crystal, symmetry, case, theory, remark, result
WMo5Al2, P-4m2, "Mn substituting for W, 1 in 4", r²SCAN+rVV10, -, substitutional energy 0.73 eV
tetragonal AuO (110), I4₁/a, film 12.0 angstroms in thickness, PET-OMat-S (machine-learned potential), -, γ_surf 0.41 J/m2
tetragonal Pt₅ScSi, P4/mmm, "neutral Pt self-interstitial, 28-atom supercell, referenced to the pure elements", GGA-PBEsol, -, ΔEf 3.05 eV
tetragonal Ag₂CaS₄Sn, I-42m, -, r²SCAN+D3(BJ)-ATM, -, orientationally averaged effective hole mass (harmonic average) 0.635 m_e
tetragonal Nb₅Se₄, I4/m, "Co substitutional on Nb (12-fold site), substituted fraction x = 1/15", LDA, -, electronic DOS in a window of about ±0.4 eV centered on the Fermi energy 0.636 states/eV per atom; spin polarisation of the electronic states near the Fermi level -2.19 %; total magnetic moment per cell 0.150 Bohr magnetons; maximum site-projected spin moment 0.166 Bohr magnetons
orthorhombic CoMo₅Ta₆, Immm, -, MACE-MPA-0 (machine-learned potential), -, G_VRH 96.58 GPa; aggregate Young's modulus Y (VRH) 258.6 GPa; ν_VRH 0.339; aggregate compressional wave velocity VP 5.391 km s⁻¹; transverse elastic wave velocity in the polycrystal 2.663 km s⁻¹; Debye temperature from elastic constants 349.6 K
KHSe3, P-1, -, GGA-PBEsol, -, lattice parameter along the a axis 6.325 angstrom; unit-cell parameter b 6.419 angstrom; c-axis length 6.476 angstrom; ρ 3.611 g/cm^3; ⟨dNN⟩ 2.227 angstrom; shortest interatomic contact 1.502 angstrom
tetragonal CaSrTe₄, P4/nbm, "neutral Ca monovacancy, 24-atom supercell, referenced to the pure elements", HSE, doubtful: it includes the strain energy of another functional's geometry, ΔEf 4.54 eV